Simulation summary

With SOGGA11, we obtain for monoclinic La₆PtZn₅ in C2/m an electronic density of states near the Fermi level (within about 0.4 eV) of 0.855 states/eV per atom. With LDA, we obtain for monoclinic ZrNb₄CrC₆ in P2/m (remark: not the ground state) an electronic density of states near the Fermi level (within about 0.4 eV) of 0.423 states/eV per atom, a spin polarization near the Fermi level of 15.05 % and a maximum spin magnetic moment on a single atom of 1.873 μ_B. With MS-B86bl, we obtain for tetragonal SrScPd₂Al in I4̄m2 an electronic density of states near the Fermi level (within about 0.4 eV) of 0.665 states/eV per atom. With r²SCAN, we obtain for neutral interstitial B in tetragonal LaCuPdSb₂ in P4/nmm (cell size N_atoms = 40) an electronic density of states near the Fermi level (within about 0.4 eV) of 0.332 states/eV per atom. Calculations on a Mn substitutional on Ir (site 1 of 3) in monoclinic MgSc₆Ir₅ in C2/m (substitution level 1/10) with HSE06 yield an electronic density of states near the Fermi level (within about 0.4 eV) of 0.382 states/eV per atom. With PBEsol+D3(BJ), we obtain for monoclinic BaCu₂Si in C2/m an electronic density of states near the Fermi level (within about 0.4 eV) of 0.442 states/eV per atom. Calculations on monoclinic Rh₈Pt₃ in C2/m with MS1 yield an electronic density of states near the Fermi level (within about 0.4 eV) of 1.373 states/eV per atom. With mBEEF, we obtain for cubic SrPdAg₄ in F4̄3m (remark: doubtful: the average over energy may be far from the value at the Fermi level itself, and can even change the other way) an electronic density of states near the Fermi level (within about 0.4 eV) of 0.287 states/eV per atom. Calculations on the neutral Ba vacancy (site 2 of 2) in tetragonal Ba₃Fe₂SnO₉ in P4/mmm (cell size N_atoms = 30) with HSE06 yield an electronic density of states near the Fermi level (within about 0.4 eV) of 0.173 states/eV per atom, a spin polarization near the Fermi level of 1.59 %, a net spin magnetisation per cell of 16.02 μ_B and a maximum spin magnetic moment on a single atom of 3.568 μ_B. With rVV10, we obtain for a Sb substitutional on Te in 1T-silicon ditelluride in P3̄m1 (substitution level 1/36) (remark: doubtful) an electronic density of states near the Fermi level (within about 0.4 eV) of 0.517 states/eV per atom. With r²SCAN, we obtain for the neutral Sn vacancy (site 1 of 2) in tetragonal Pd₁₅AgSn₄ in P4/mmm (cell size N_atoms = 40) an electronic density of states near the Fermi level (within about 0.4 eV) of 0.652 states/eV per atom. Calculations on Ti3Co4Zn in R-3m with r2SCAN+rVV10 yield an electronic density of states near the Fermi level (within about 0.4 eV) of 0.410 states/eV per atom, a spin polarization near the Fermi level of 59.17 % and a maximum spin magnetic moment on a single atom of 1.135 μ_B. With optB88-vdW, we obtain for a Mg substitutional on Bi (site 1 of 2) in rhombohedral Bi₃Se₄ in R3̄m (substitution level 1/12) an electronic density of states near the Fermi level (within about 0.4 eV) of 0.368 states/eV per atom. With BEEF-vdW, we obtain for trigonal CaMgPt₂Al₂ in P3̄m1 (remark: doubtful) an electronic density of states near the Fermi level (within about 0.4 eV) of 0.383 states/eV per atom. Calculations on a Rh substitutional on Co (14-fold site) in monoclinic RuCo₂Ni₂Al₅ in Cm (substitution level 1/6) with r²SCAN yield an electronic density of states near the Fermi level (within about 0.4 eV) of 0.259 states/eV per atom, a spin polarization near the Fermi level of 20.47 %, a net spin magnetisation per cell of 5.722 μ_B and a maximum spin magnetic moment on a single atom of 1.167 μ_B. With HSE06, we obtain for a Zn substitutional on Al (2-fold site) in hexagonal BaNi₂Al₉ in P6/mmm (substitution level 1/18) an electronic density of states near the Fermi level (within about 0.4 eV) of 0.256 states/eV per atom. With r²SCAN, we obtain for N substituting for O in Ba2LaRhO6 in Fm-3m (1 in 18) an electronic density of states near the Fermi level (within about 0.4 eV) of 0.282 states/eV per atom, a spin polarization near the Fermi level of -75.13 %, a net spin magnetisation per cell of 6.999 μ_B and a maximum spin magnetic moment on a single atom of 1.092 μ_B. Calculations on Ta5B2Si in Fmmm with MS1 yield an electronic density of states near the Fermi level (within about 0.4 eV) of 0.331 states/eV per atom. With GGA-PBEsol, we obtain for a Co substitutional on Fe (next to 4 Fe, 3 Ni and 5 Pt) in triclinic Fe₅Pt₄Ni₄ in P1̄ (substitution level 1/10) an electronic density of states near the Fermi level (within about 0.4 eV) of 1.099 states/eV per atom, a spin polarization near the Fermi level of -41.72 %, a net spin magnetisation per cell of 34.52 μ_B and a maximum spin magnetic moment on a single atom of 2.836 μ_B. With r²SCAN, we obtain for a Ni substitutional on Co (next to 8 Co and 4 Pt) in tetragonal Co₅Pt₂Pd in I4/mmm (substitution level 1/20) an electronic density of states near the Fermi level (within about 0.4 eV) of 0.868 states/eV per atom, a spin polarization near the Fermi level of -69.08 %, a net spin magnetisation per cell of 43.22 μ_B and a maximum spin magnetic moment on a single atom of 2.124 μ_B. Calculations on a Se substitutional on O (4-fold site) in orthorhombic lanthanum titanium trioxide in Pnma (substitution level 1/24) with r²SCAN yield an electronic density of states near the Fermi level (within about 0.4 eV) of 0.475 states/eV per atom. Calculations on F substituting for O (next to 2 Sc, 1 V and 1 Zn) in ScZnVO4 in Imma (1 in 16) with r²SCAN (remark: doubtful: the cells may differ in a second way, such as a distortion that only some of them made, so their differences needn't come from the stated change) yield an electronic density of states near the Fermi level (within about 0.4 eV) of 0.192 states/eV per atom. With HSE06, we obtain for the neutral Ir vacancy in cubic Cr₂Ir in Fd3̄m (cell size N_atoms = 24) an electronic density of states near the Fermi level (within about 0.4 eV) of 0.542 states/eV per atom. With r2SCAN+SOC, we obtain for a Sn substitutional on Sb in orthorhombic Sc₄SbTe₃ in Cmmm (substitution level 1/4) an electronic density of states near the Fermi level (within about 0.4 eV) of 0.650 states/eV per atom. With r²SCAN, we obtain for tetragonal Ti₄NbGa₃ in I4/mcm an electronic density of states near the Fermi level (within about 0.4 eV) of 0.732 states/eV per atom, a spin polarization near the Fermi level of -5.65 % and a maximum spin magnetic moment on a single atom of 0.597 μ_B. Calculations on Mg substituting for Mn in L12 MnNi3 in Pm-3m (25% Mg) with AM05 yield an electronic density of states near the Fermi level (within about 0.4 eV) of 1.306 states/eV per atom, a spin polarization near the Fermi level of 18.78 %, a net spin magnetisation per cell of 12.61 μ_B and a maximum spin magnetic moment on a single atom of 2.863 μ_B. Calculations on a Ta substitutional on Ge in hexagonal dinickel germanide in P6₃/mmc (8.33% Ta doping) with GGA-PBEsol yield an electronic density of states near the Fermi level (within about 0.4 eV) of 0.559 states/eV per atom. Calculations on the neutral Cr vacancy in orthorhombic Nb₅Cr in Cmmm (cell size N_atoms = 24) with GGA-PBEsol yield an electronic density of states near the Fermi level (within about 0.4 eV) of 1.213 states/eV per atom. Calculations on a Hg substitutional on Al (next to 4 As) in trigonal Ga₂Al₄N₃As₃ in P3m1 (substitution level 1/12) with r²SCAN yield an electronic density of states near the Fermi level (within about 0.4 eV) of 0.111 states/eV per atom. With BEEF-vdW, we obtain for Ge substituting for Al in TaW6Al in P4/mmm (1 in 4) an electronic density of states near the Fermi level (within about 0.4 eV) of 0.685 states/eV per atom. With HISS, we obtain for orthorhombic MgZnSn in Cmc2₁ (remark: doubtful) an electronic density of states near the Fermi level (within about 0.4 eV) of 0.175 states/eV per atom. Calculations on a neutral Zr-on-Au antisite in ZrAuInSn in Pmmm (32-atom cell) with HISS yield an electronic density of states near the Fermi level (within about 0.4 eV) of 0.367 states/eV per atom.